Compound  System  Theory  Remark  ¹⁷O quadrupole coupling constant (C_Q) [MHz]
amorphous ternary oxide containing gallium and zinc in a mole ratio of 1 to 1  O atom (bonded to 2 Ga and 1 Zn; 2.78 Å from the defect) at an O vacancy holding two H (charge 0; as two H on metals; the missing O was bonded to 2 Ga and 1 Zn; nearest metals Ga at 1.8 Å, Ga at 1.9 Å, Zn at 2.4 Å, Zn at 2.6 Å and Ga at 3.4 Å)  LAK on r2SCAN geometries  such values missed their lab check; a learned potential made the glass; includes a lasting rearrangement of the glass  3.63
amorphous In-Ga-Zn-O (In:Ga:Zn = 1:3:2)  O atom (bonded to 2 In and 2 Ga; 2.14 Å from the defect) at an O vacancy (charge +2; the missing O was bonded to 1 In, 1 Ga and 2 Zn; nearest metals Ga at 1.9 Å, Zn at 2.3 Å, Zn at 2.3 Å, In at 2.8 Å and Zn at 3.4 Å)  LAK on r2SCAN geometries  such values missed their lab check; a learned potential made the glass  -2.38